SrLa2Sn2 (#127) by r2SCAN → electrons per atom (filled shells, Sn 5p) 3.2, band centre from the Fermi level (filled shells, Sn 5p) -1.46 eV
Tl4As (#125) by r²SCAN+rVV10 → electrons per atom (filled shells, Tl 6s) 1.6, band centre from the Fermi level (filled shells, Tl 6s) -5.65 eV, electrons per atom (filled shells, Tl 6p) 1.4, band centre from the Fermi level (filled shells, Tl 6p) -3.68 eV, electrons per atom (filled shells, As 4s) 1.7, band centre from the Fermi level (filled shells, As 4s) -10.32 eV